DFT results

PdNi5, (100) film, about 8 Å thick ({110} on the underlying cubic axes) / PBE+rVV10L / workfunction: 4.6 eV
tetragonal Ca4PBiO (I4mm) / HSE06+D3(BJ)-ATM / theoretical largest energy gap near the Fermi level: 1.754 eV / theoretical highest occupied to lowest unoccupied eigenvalue gap: 1.754 eV
AlB2-type VB2 (P6/mmm), C substituting for B, 1 in 16 / PBEsol / energy of substitution: 2.0 eV
monoclinic Al3GaP2As2 (Pm) / LDA / theoretical energy band gap: 1.3 eV
InGa2Sb3 (Imm2), (010) surface, 20.2 Å film / HSE06 / CBM depth below vacuum: 4.0 eV
vacancy-ordered double perovskite cesium hexachlorotellurate(IV), (1 1 1)-oriented surface, 6.0 Å film / MACE-MPA-0 (machine-learned potential) / surface formation energy: 0.1 J/m2
hexagonal TaW2N3 (P-62m), (10-10)-oriented surface, 8.6 Å film / PBE / workfunction: 4.6 eV
P (Cmce) / rSCAN / electronic DOS in a window of about ±0.4 eV centered on the Fermi energy: 0.054 states/eV per atom
ZrTiO4 (P2/c), V substituting for Zr, 1 in 6 / PBEsol / length of lattice vector a: 5.457 Å / lattice constant b: 5.468 Å / lattice constant c: 5.700 Å / average distance from the dopant site to its 6 nearest neighbors: 1.958 Å / change in average atomic volume: -1.910 %
rhombohedral Nb3V3As2 (R32) / r2SCAN / ΔHf: -0.4 eV per atom
monoclinic BiSbTe3 (C2/m), nanosheet, 2 layers / r²SCAN+rVV10 / IP: 4.9 eV
tetragonal SnPbSeTe (P4/nmm), (1 0 0)-oriented surface, 4.4 Å film / MACE-MPA-0 (machine-learned potential) / surface formation energy: 0.1 J/m2
trigonal In2AlAs2Sb (P3m1), (11-20)-oriented surface, 8.6 Å film / PBE / CBM depth below vacuum: 3.9 eV
trigonal InGa2ScN4 (P3m1), (11-20)-oriented surface, 5.0 Å film / PBEsol / nearest-neighbor distance averaged over all atoms: 1.947 Å / distance between the top and bottom atomic planes of the slab: 3.645 Å / closest atom–atom distance: 1.853 Å
trigonal HfNbSnS6 (P3m1), Se-on-S substitution (site 5 of 6), 1 in 24 / PET-OMat-S (machine-learned potential) (remark: doubtful: it includes the strain energy of another functional's geometry) / energy of substitution: 0.2 eV
hexagonal molybdenum mononitride (P6_3/mmc), neutral Mo vacancy (site 2 of 2), 32-atom cell / r2SCAN / electronic DOS in a window of about ±0.4 eV centered on the Fermi energy: 0.381 states/eV per atom